Calculated properties

monoclinic hafnium(IV) oxide, Si(Hf)-W(Hf) complex / HSE06 / ε(-/0) − Ev 4.72 eV / Ec − ε(-/0) 0.97 eV / ε(2-/-) − Ev 4.88 eV / Ec − ε(2-/-) 0.81 eV
KGdPdO3 (C2/m), (001) surface, ending in K over O, from the bulk band edges / r²SCAN / valence band maximum below the vacuum level 2.4 eV
matlockite-type strontium chloride fluoride, Cl(F) center, in the growth limit that most favours this defect / r²SCAN with HSE06 band edges (remark: further charges may be stable) / E_f(q = +1, EF = E_VBM) -0.29 eV / E_f(q = 0, EF = E_VBM) 1.10 eV
Ta5Ge3(112) (I4/mcm), terminated by Ge over 2 Ta / r²SCAN / electron work function 4.4 eV